DFT results

At the scalar-relativistic ωB97M-V level, the Ga–Ge pair (neutral atoms, isolated) (lowest state found, referenced to the free atoms) (remark: not checked against measurements) shows an interaction energy at a separation of 2 Å of -0.804 eV and an interaction energy at a separation of 2.2 Å of -1.795 eV. According to scalar-relativistic PBE0, the Ar–Ca pair (neutral atoms, isolated) (lowest state found, referenced to the free atoms) (remark: not checked against measurements) has an interaction energy at a separation of 1.8 Å of 6.252 eV, an interaction energy at a separation of 2 Å of 3.121 eV, an interaction energy at a separation of 2.2 Å of 1.622 eV, an interaction energy at a separation of 2.4 Å of 0.913 eV, an interaction energy at a separation of 2.6 Å of 0.566 eV and an interaction energy at a separation of 2.8 Å of 0.378 eV. According to scalar-relativistic Hartree-Fock, an isolated pair of neutral Cu and Ta atoms (lowest electronic state found, relative to the separate atoms) (remark: not checked against measurements) has an interaction energy at a separation of 0.35 Å of 7516.1 eV, an interaction energy at a separation of 0.4 Å of 5050.7 eV, an interaction energy at a separation of 0.45 Å of 3519.4 eV, an interaction energy at a separation of 0.5 Å of 2520.4 eV, an interaction energy at a separation of 0.6 Å of 1348.3 eV and an interaction energy at a separation of 0.7 Å of 728.2 eV. According to scalar-relativistic r2SCAN, the Br–Au pair (neutral atoms, isolated) (lowest state found, referenced to the free atoms) (remark: not checked against measurements) has an interaction energy at a separation of 0.35 Å of 9449.4 eV, an interaction energy at a separation of 0.4 Å of 6513.0 eV, an interaction energy at a separation of 0.45 Å of 4595.0 eV, an interaction energy at a separation of 0.5 Å of 3268.8 eV, an interaction energy at a separation of 0.6 Å of 1731.7 eV and an interaction energy at a separation of 0.7 Å of 994.0 eV. At the scalar-relativistic CCSD(T) level, the Ti–Bi pair (neutral atoms, isolated) (lowest state found, referenced to the free atoms) (remark: not checked against measurements; lacks spin-orbit coupling, which matters here) shows an interaction energy at a separation of 1.1 Å of 135.9 eV, an interaction energy at a separation of 1.2 Å of 92.39 eV, an interaction energy at a separation of 1.3 Å of 62.15 eV, an interaction energy at a separation of 1.4 Å of 41.84 eV, an interaction energy at a separation of 1.5 Å of 28.31 eV and an interaction energy at a separation of 1.6 Å of 18.88 eV. At the scalar-relativistic LDA level, the Na–Fe pair (neutral atoms, isolated) (lowest state found, referenced to the free atoms) (remark: not checked against measurements) shows an interaction energy at a separation of 1.6 Å of 2.814 eV, an interaction energy at a separation of 1.8 Å of 0.669 eV, an interaction energy at a separation of 2 Å of -0.410 eV, an interaction energy at a separation of 2.2 Å of -0.951 eV and an interaction energy at a separation of 2.4 Å of -1.176 eV. According to scalar-relativistic CCSD(T), an isolated pair of neutral Ga and Pb atoms (lowest electronic state found, relative to the separate atoms) (remark: not checked against measurements; lacks spin-orbit coupling, which matters here) has an interaction energy at a separation of 1.8 Å of 5.166 eV, an interaction energy at a separation of 2 Å of 1.289 eV, an interaction energy at a separation of 2.2 Å of -0.669 eV and an interaction energy at a separation of 2.4 Å of -1.586 eV. At the scalar-relativistic Hartree-Fock level, an isolated pair of neutral Sc and Hg atoms (lowest electronic state found, relative to the separate atoms) (remark: not checked against measurements) shows an interaction energy at a separation of 1.3 Å of 53.55 eV, an interaction energy at a separation of 1.4 Å of 37.57 eV, an interaction energy at a separation of 1.5 Å of 26.80 eV, an interaction energy at a separation of 1.6 Å of 19.25 eV, an interaction energy at a separation of 1.8 Å of 10.25 eV and an interaction energy at a separation of 2 Å of 5.595 eV. According to scalar-relativistic MP2, the Li–Tl pair (neutral atoms, isolated) (lowest state found, referenced to the free atoms) (remark: not checked against measurements; lacks spin-orbit coupling, which matters here) has an interaction energy at a separation of 2.2 Å of 0.004 eV and an interaction energy at a separation of 2.4 Å of -0.368 eV. At the scalar-relativistic r2SCAN level, the He–V pair (neutral atoms, isolated) (lowest state found, referenced to the free atoms) (remark: not checked against measurements; r2SCAN's free V atom has a configuration that isn't the lowest in CCSD(T)) shows an interaction energy at a separation of 1.6 Å of 0.682 eV, an interaction energy at a separation of 1.8 Å of 0.303 eV, an interaction energy at a separation of 2 Å of 0.175 eV, an interaction energy at a separation of 2.2 Å of 0.122 eV and an interaction energy at a separation of 2.4 Å of 0.089 eV. According to scalar-relativistic LDA, the B–Cs pair (neutral atoms, isolated) (lowest state found, referenced to the free atoms) (remark: not checked against measurements; the basis may hold a barely bound electron too tightly) has an interaction energy at a separation of 0.15 Å of 9020.2 eV and an interaction energy at a separation of 0.45 Å of 812.7 eV. At the scalar-relativistic CCSD(T) level, an isolated pair of neutral Sr and Zr atoms (lowest electronic state found, relative to the separate atoms) (remark: not checked against measurements; less sure, as one determinant describes the pair poorly) shows an interaction energy at a separation of 2.4 Å of 1.232 eV and an interaction energy at a separation of 2.6 Å of 0.662 eV.